Computed values

| formula | space group | theory | remark | result |
|---|---|---|---|---|
| Ba4In2Te2Se5 | P4/mbm, #127 | r2SCAN+rVV10 with HSE06 band edges | - | p-type pinning energy E_pin(p) − E_VBM 0.27 eV; n-type doping limit below the CBM 0.58 eV |
| CaLu2O4 | Pnma | r2SCAN with HSE06 band edges | - | p-type pinning energy E_pin(p) − E_VBM 1.13 eV; n-type doping limit below the CBM 0.63 eV |
| SrLa2O4 | Fd-3m, #227 | r2SCAN with HSE06 band edges | - | p-type pinning energy E_pin(p) − E_VBM 1.70 eV; n-type doping limit below the CBM 0.51 eV |
| Sc2SeS2 | Immm, #71 | r2SCAN with HSE06 band edges | - | p-type pinning energy E_pin(p) − E_VBM 0.64 eV; n-type doping limit below the CBM -0.42 eV |
| Li2Mg2P3O9N | P2_13, #198 | r2SCAN with HSE06 band edges | only lower bounds | p-type pinning energy E_pin(p) − E_VBM 2.79 eV; n-type doping limit below the CBM 3.04 eV |
| ordered W0.5Mo0.5S2 | Amm2, #38 | r2SCAN+rVV10 with HSE06 band edges | only lower bounds | p-type pinning energy E_pin(p) − E_VBM -1.72 eV; n-type doping limit below the CBM -0.92 eV |
| Ba3Ir(CN)3 | P6_3/m, #176 | r2SCAN with HSE06 band edges | only lower bounds | p-type pinning energy E_pin(p) − E_VBM -0.17 eV |
| orthorhombic CaTiO3 | Pnma, #62 | r2SCAN with HSE06 band edges | By its imaginary polar vibration the perfect crystal would distort at 0 K, and these numbers are for the undistorted form | p-type pinning energy E_pin(p) − E_VBM 1.28 eV; n-type doping limit below the CBM -0.97 eV |
| CsK2Ho(PO4)2 | P-3m1 | r2SCAN with HSE06 band edges | only lower bounds | p-type pinning energy E_pin(p) − E_VBM 0.22 eV; n-type doping limit below the CBM 1.84 eV |
| Ba2NH | R-3m, #166 | r2SCAN with HSE06 band edges | - | p-type pinning energy E_pin(p) − E_VBM 1.15 eV; n-type doping limit below the CBM 0.01 eV |
| ordered InAs0.5P0.5 | P-4m2, #115 | r2SCAN+rVV10 with HSE06 band edges | - | p-type pinning energy E_pin(p) − E_VBM -0.53 eV; n-type doping limit below the CBM -1.05 eV |
| Dy3AgGeS7 | P6_3, #173 | r2SCAN with HSE06 band edges | - | p-type pinning energy E_pin(p) − E_VBM 0.32 eV; n-type doping limit below the CBM 1.60 eV |
| scheelite-type KTcO4 | I4_1/a, #88 | r2SCAN with HSE06 band edges | only lower bounds | p-type pinning energy E_pin(p) − E_VBM 1.78 eV; n-type doping limit below the CBM -0.91 eV |
| CaTi2O5 | Pbam, #55 | r2SCAN with HSE06 band edges | - | p-type pinning energy E_pin(p) − E_VBM 1.59 eV |
| tetragonal SrSnO3 | - | r2SCAN with HSE06 band edges | - | p-type pinning energy E_pin(p) − E_VBM 0.92 eV; n-type doping limit below the CBM -0.98 eV |
| Cu2HfTe2Se | C2/m | r2SCAN with HSE06 band edges | - | p-type pinning energy E_pin(p) − E_VBM -0.46 eV; n-type doping limit below the CBM 0.47 eV |